Within r2SCAN, a neutral Pt monovacancy in orthorhombic FePtCu (Imm2) (calculated in a cell of 27 atoms) is found to have an average outward movement of the atoms coordinating the defect site of -0.053 Å and a largest atomic shift in the host crystal of 0.072 Å. A neutral In-on-As antisite (site 1 of 5) in monoclinic In2Ga2BAs5 (Cm) (calculated in a cell of 50 atoms) was studied in r2SCAN, where its average outward movement of the atoms coordinating the defect site equals 0.151 Å and its largest atomic shift in the host crystal equals 0.286 Å. A neutral Al-on-In antisite (site 1 of 2) in orthorhombic Sc4In2AlN7 (Imm2) (calculated in a cell of 28 atoms) was studied in r2SCAN, where its average outward movement of the atoms coordinating the defect site equals -0.126 Å and its largest atomic shift in the host crystal equals 0.130 Å. Within PBEsol, a neutral Ru monovacancy in rhombohedral CrRuFeGe (R3m) (calculated in a cell of 32 atoms) is found to have an average outward movement of the atoms coordinating the defect site of -0.166 Å and a largest atomic shift in the host crystal of 0.226 Å. A neutral Te monovacancy (next to 3 Hg and 1 Zn) in trigonal MgHgZn2Te4 (P3m1) (calculated in a cell of 32 atoms) was studied in r2SCAN, where its average outward movement of the atoms coordinating the defect site equals -0.376 Å and its largest atomic shift in the host crystal equals 0.745 Å. Within r2SCAN, a neutral As monovacancy (site 3 of 4) in rhombohedral Ga7AlP4As4 (R3m) (calculated in a cell of 48 atoms) is found to have an average outward movement of the atoms coordinating the defect site of -0.239 Å and a largest atomic shift in the host crystal of 0.348 Å. A neutral O vacancy (site 3 of 3) in Li2MnTeO6 (C2) (30-atom cell) was studied in r2SCAN, where its average outward movement of the atoms coordinating the defect site equals 0.111 Å. A neutral Cr-on-Pt antisite (next to 4 Cr and 8 Pt) in tetragonal CrPt6In (P4/mmm) (calculated in a cell of 32 atoms) was studied in PBEsol (remark: doubtful), where its average outward movement of the atoms coordinating the defect site equals -0.043 Å and its largest atomic shift in the host crystal equals 0.056 Å. A neutral Ge monovacancy in orthorhombic TaCuGe (Pnma) (calculated in a cell of 24 atoms) was studied in r2SCAN, where its average outward movement of the atoms coordinating the defect site equals -0.124 Å and its largest atomic shift in the host crystal equals 0.347 Å. A neutral Au monovacancy in hexagonal Ta4AuC2P (P-6m2) (calculated in a cell of 32 atoms) was studied in r2SCAN (remark: doubtful: the result may have an error that comes from the set-up or the analysis), where its average outward movement of the atoms coordinating the defect site equals -0.013 Å. Within r2SCAN, a neutral Ga monovacancy in cubic Co2GaGe (Fm-3m) (calculated in a cell of 32 atoms) is found to have an average outward movement of the atoms coordinating the defect site of 0.046 Å and a largest atomic shift in the host crystal of 0.094 Å. A neutral Co-on-Ni antisite (site 1 of 2) in orthorhombic Co5Ni2Ga (Amm2) (calculated in a cell of 32 atoms) was studied in r2SCAN, where its average outward movement of the atoms coordinating the defect site equals 0.001 Å and its largest atomic shift in the host crystal equals 0.041 Å. Within r2SCAN, a neutral Ru vacancy (site 1 of 4) in Ti3Ru8Al5 (I4mm) (32-atom cell) is found to have an average outward movement of the atoms coordinating the defect site of 0.001 Å and a largest atomic shift in the host crystal of 0.028 Å. Within r2SCAN, a neutral Nb-on-Hf antisite (site 2 of 2) in orthorhombic Hf2ZrNbN4 (Pmm2) (calculated in a cell of 32 atoms) is found to have an average outward movement of the atoms coordinating the defect site of 0.033 Å and a largest atomic shift in the host crystal of 0.139 Å. A neutral Se-on-Hg antisite (site 2 of 3) in Cd3Hg3SeTe5 (Pmm2) (24-atom cell) was studied in PBEsol, where its average outward movement of the atoms coordinating the defect site equals 0.002 Å and its largest atomic shift in the host crystal equals 0.517 Å. A neutral Mg monovacancy in orthorhombic MgZnSiO4 (Pmc2_1) (calculated in a cell of 28 atoms) was studied in r2SCAN, where its average outward movement of the atoms coordinating the defect site equals 0.125 Å and its largest atomic shift in the host crystal equals 0.645 Å. A neutral Fe-on-Co antisite in tetragonal FeCo2Ga (P4/mmm) (calculated in a cell of 32 atoms) was studied in PBEsol, where its average outward movement of the atoms coordinating the defect site equals -0.005 Å and its largest atomic shift in the host crystal equals 0.014 Å. A neutral In monovacancy in tetragonal CaMgIn (I4/mmm) (calculated in a cell of 30 atoms) was studied in r2SCAN, where its average outward movement of the atoms coordinating the defect site equals 0.058 Å and its largest atomic shift in the host crystal equals 0.108 Å. Within r2SCAN, a neutral Co-on-Sc antisite in cubic ScCoCuSn (F-43m) (calculated in a cell of 32 atoms) is found to have an average outward movement of the atoms coordinating the defect site of -0.205 Å and a largest atomic shift in the host crystal of 0.277 Å. A neutral Sr monovacancy in hexagonal Sr3IrN3 (P6_3/m) (calculated in a cell of 28 atoms) was studied in r2SCAN, where its average outward movement of the atoms coordinating the defect site equals 0.172 Å and its largest atomic shift in the host crystal equals 0.389 Å. Within r2SCAN, a neutral Zn vacancy in Mg6ZnGa (Amm2) (32-atom cell) is found to have an average outward movement of the atoms coordinating the defect site of -0.002 Å and a largest atomic shift in the host crystal of 0.055 Å. Within r2SCAN, a neutral Zn-on-Ag antisite in tetragonal Zr4AgZn (P4/mmm) (calculated in a cell of 24 atoms) is found to have an average outward movement of the atoms coordinating the defect site of -0.020 Å and a largest atomic shift in the host crystal of 0.032 Å. A neutral vanadium monovacancy (next to 3 Cr, 7 Mn and 4 V) in trigonal V4Cr2Mn3 (P-3m1) (calculated in a cell of 36 atoms) was studied in r2SCAN, where its average outward movement of the atoms coordinating the defect site equals -0.030 Å and its largest atomic shift in the host crystal equals 0.145 Å. Within PBEsol, a neutral Ni-on-Ga antisite (site 1 of 4) in tetragonal Ce2NiGa10 (I4/mmm) (calculated in a cell of 26 atoms) is found to have an average outward movement of the atoms coordinating the defect site of -0.155 Å and a largest atomic shift in the host crystal of 0.159 Å.